| Formula | Space group | Case | Functional | Remark | Result |
|---|---|---|---|---|---|
| Zn₂GeSiSb₂As₂ | No. 5 | - | DFT (r2SCAN) | - | frequency of the highest optical mode at Γ in the computed cell 358.0 cm^-1; ΔE_mix vs. I4̄ Zn₂GeSiAs₄ and I4̄ Zn₂GeSiSb₄ 33.83 meV/atom |
| Si₆CSn₂Ge₃ | No. 5 | - | DFT (PBEsol) | - | frequency of the highest optical mode at Γ in the computed cell 661.6 cm^-1; ΔE_mix vs. C2 Si₆CGe₅ and C2 Si₆CSn₅ 12.54 meV/atom |
| BaZrAsPO₈ | No. 8 | - | DFT (r2SCAN) | - | frequency of the highest optical mode at Γ in the computed cell 1146 cm^-1 |
| KSePS | Cc | on the lattice of KSeAsS | MACE-MPA-0 (machine-learned potential) | - | frequency of the highest optical mode at Γ in the computed cell 471.4 cm^-1 |
| Ga₄CO₄ | No. 36 | - | DFT (r2SCAN) | - | frequency of the highest optical mode at Γ in the computed cell 806.6 cm^-1 |
| Cs₄CuAg₃Po₄ | No. 121 | - | DFT (PBEsol) | - | frequency of the highest optical mode at Γ in the computed cell 103.9 cm^-1 |
| La₂Cr₄SiGe₃C₂ | No. 107 | - | DFT (r2SCAN) | doubtful: the cells may be in different spin or electronic states, so their differences needn't come from the stated change | frequency of the highest optical mode at Γ in the computed cell 586.0 cm^-1 |
| BiAs2PS6 | Pm | - | PET-MAD-S 1.6+D3(BJ) (machine-learned potential) | - | frequency of the highest optical mode at Γ in the computed cell 460.2 cm^-1 |
| LiCuGa₂S₄ | No. 121 | - | hybrid DFT (HSE06) | - | frequency of the highest optical mode at Γ in the computed cell 412.4 cm^-1 |
| Zr₃RuPt₂ | No. 123 | - | MACE-MPA-0 (machine-learned potential) | - | frequency of the highest optical mode at Γ in the computed cell 181.3 cm^-1 |
| Sc₃Co₂Ni | No. 123 | - | PET-OMat-S (machine-learned potential) | - | frequency of the highest optical mode at Γ in the computed cell 286.8 cm^-1 |
| CsRbSbF₅ | No. 38 | - | DFT (PBEsol) | - | frequency of the highest optical mode at Γ in the computed cell 521.2 cm^-1; ΔE_mix vs. Cmcm Rb₂SbF₅ and Cmcm Cs₂SbF₅ 3.684 meV/atom |